Simulation summary

Formula	Symmetry	Functional	Onset of strong absorption (10 per μm) [eV]	Reflectance at 589 nm [%]	Refractive index at 589 nm	Extinction coefficient at 589 nm	Refractive index at 193 nm	Extinction coefficient at 193 nm
Ag1 Br2 Cl2 Li1 Rb2	Pmm2	HSE06	5.372	7.635	1.764	0.000	2.055	0.205
tetragonal strontium tin oxide	-	rMS-RPBEl	3.814	12.52	2.095	0.000	2.452	0.432